Simulation summary

Cu2AlInW4O16 in C2
functional: DFT-PBEsol
remark: doubtful
static relative permittivity: 20.2

C15b Laves phase MgCu4Sn, ε_biax = -1% in the (001) plane
functional: DFT-HSE06
atomic volume: 14.5 Å³ per atom

NaCd2InSeS3 in Cm
functional: DFT-r2SCAN
E_form: -0.93 eV/atom

LuRuZn2 in I4/mmm
functional: DFT-r2SCAN
electronic density of states near the Fermi level (within about 0.2 eV): 0.362 states/eV per atom
mean Fermi speed: 6.346 10⁵ m/s
direction-averaged Drude plasma frequency: 5.072 eV
free-carrier plasma energy in the ab plane: 5.353 eV
Drude plasma frequency for light polarized along c: 4.459 eV
ρ0λ averaged over transport directions: 12.91 10⁻¹⁶ Ω m²

ZrInZn2 in P4/mmm
functional: optB88-vdW
atomic volume: 18.5 Å³ per atom

Fr2CdTe2 in Ibam
functional: r²SCAN+SOC
E_form: -1.05 eV/atom

Sc2S in P-3m1
functional: RPA@r²SCAN
E_form: -1.39 eV/atom

Pd2AgZn in P4/mmm
functional: DFT-PBEsol
remark: doubtful
mean Fermi speed: 9.697 10⁵ m/s

GaAl3As3Sb in Cm, -1.5% (100) biaxial strain, out-of-plane dimension fixed
functional: SevenNet-l3i5 (machine-learned potential)
energy difference ΔE with respect to the unstrained lattice: 5.212 meV per atom
average in-plane normal stress (+ tensile, − compressive): -2.281 GPa

Ga3AlP2Sb2 in P3m1, uniaxially strained by -1% along [11-20]
functional: DFT-PBEsol
lowest Γ-point phonon frequency excluding acoustic modes (imaginary reported as negative): 38.91 cm-1

Cs2MgCdAs2 in P-4m2
functional: PET-OMAD-S (machine-learned potential)
atomic volume: 30.1 Å³ per atom

ordered ZnS0.75Se0.25 in P-4m2
functional: CHGNet 0.3.0 (machine-learned potential)
remark: without LO-TO splitting
maximum zone-center phonon frequency (no LO-TO splitting): 274 cm-1

AlFeB2O6 in R-3
functional: DFT-HSE06
remark: not the ground state
atomic volume: 8.4 Å³ per atom

MoRu7 in P-6m2
functional: WC
atomic volume: 13.7 Å³ per atom

BeZn5S4Se2 in P3m1
functional: optB86b-vdW
remark: doubtful: it includes the strain energy of another functional's geometry
E_form: -0.85 eV/atom

B2NAs in P-4m2, uniaxially strained by -0.8% along [001]
functional: optPBE-vdW
atomic volume: 9.8 Å³ per atom

CdI2-type NiO2
functional: rVV10
remark: doubtful: it relaxed to a cell whose proportions differ from the given one's by over 8%
computed bandgap energy: 0.71 eV

orthorhombic Bi2S3, +1.5% (100) biaxial strain, out-of-plane dimension fixed
functional: evGW0@r²SCAN
computed direct gap Eg,dir: 2.020 eV
observed: Bi2S3 (Pnma): smallest direct gap 1.7 eV (electrodeposited film)

MnHfF6 in P-1
functional: DFT-PBEsol
transverse acoustic velocity vT in polycrystalline form: 2.386 km/s
elastic-constant Debye temperature TD: 304.7 K

AuCu2In in P4/mmm
functional: DFT (LDA)
lowest Γ-point phonon frequency excluding acoustic modes (imaginary reported as negative): 80.04 cm-1

CaZn3O4 in Amm2
functional: DFT-PBEsol
E_form: -1.77 eV/atom

Pb2AlNbO6 in Pmm2
functional: DFT-r2SCAN
atomic volume: 12.3 Å³ per atom

Ti2Ru3PtAl2 in I-4m2
functional: PET-MAD-S 1.6 (machine-learned potential)
compression modulus: 195 GPa

CaAuB in P-6m2
functional: DFT-r2SCAN
volumetric mass density: 7.558 g/cm3
mean nearest-neighbour (NN) spacing: 2.502 Å
a-axis lattice constant: 3.833 Å
c-axis lattice parameter: 4.279 Å
average Au-site bond length (3 nearest neighbors): 2.213 Å